When the reaction Ge-O + H2O → Ge-OH + H-O of one molecule with one Ge-O bond in amorphous GeO2 (at one 1.75 Å bond picked for a low transition state, with the attacked Ge bonded to 4 O, and the leaving O to 2 Ge at an angle of 126° to the bond) is calculated with r2SCAN+rVV10 (remark: not checked against measurements; a learned potential made the glass), the insertion energy of the intact molecule from the gas phase to a site beside the bond in the empty glass is -0.78 eV.

When the reaction Si-H + H2 → Si-H + H2 of one molecule with one Si-H bond in amorphous SiN:H network in which H makes up 20% of the atoms (Si₄₄N₆₂H₂₆ cell) (local environment of one 1.49 Å bond selected for an energetically low transition state: target Si linked to 1 H and 3 N, outgoing H to 1 Si) is calculated with r2SCAN on r2SCAN+rVV10 geometries (remark: not checked against measurements; the glass is a bond-switching model), the insertion energy of the intact molecule from the gas phase to a site beside the bond in the empty glass is 0.06 eV.

We ran PBE0-D3(BJ) on r2SCAN+rVV10 geometries on the reaction Si-O + H2O → Si-OH + H-O of one molecule with one Si-O bond in compacted SiO₂ glass (for one representative 1.63 Å Si–O bond, attacked Si coordinated by 4 O, leaving O by 2 Si, Si–O–Si angle 131°) (remark: not checked against measurements; the glass is a bond-switching model; other bonds change too) and found that its insertion energy of the intact molecule from the gas phase to a site beside the bond in the empty glass is -0.06 eV.

We ran r2SCAN on r2SCAN+rVV10 geometries on the reaction Si-H + H2O → Si-OH + H2 of one molecule with one Si-H bond in amorphous Si:H at 10 at.% H concentration (cell composition H₁₂Si₁₀₈) (at one 1.5 Å bond picked for a low transition state, with the attacked Si bonded to H at 1.50, Si at 2.30, Si at 2.32 and Si at 2.32 Å, and the leaving H to 1 Si) (remark: not checked against measurements; a learned potential made the glass; some cells of the glass have a lower form) and found that its insertion energy of the intact molecule from the gas phase to a site beside the bond in the empty glass is -0.30 eV.